Calculated properties

formula & space group & case & theory & EA [eV] \\
\hline
Cs3K2AuAs2(11-20) slab & R-3m & d_slab = 11.9 Å & N12 & 1.6 \\